Calculated properties

Calculations on the sodium monouranate (100) surface [#55] (14.2-Å-thick slab) with DFT-r2SCAN yield a surface energy of 0.59 J m-2.

With DFT-r2SCAN, we obtain for neutral I_Tl in thallous iodate [#160] (45-atom cell, chemical potentials of the pure elements) an E_f of 3.49 eV.

Calculations on neutral Ar_i in SrCu3O4 [#123] (periodic cell with 32 atoms) with DFT-r2SCAN (remark: doubtful: the cells may be in different spin or electronic states, so their differences needn't come from the stated change) yield an average DOS within approximately ±0.4 eV of the Fermi level of 0.124 states/eV per atom, a spin polarisation near the Fermi level of 53.80 %, a net spin magnetisation per cell of 3.922 μ_B and a maximum site-projected spin moment of 0.641 μ_B.

Calculations on Ti4C3S [P63/mmc] with DFT-HSE06 yield a bulk modulus B_0 of 230 GPa.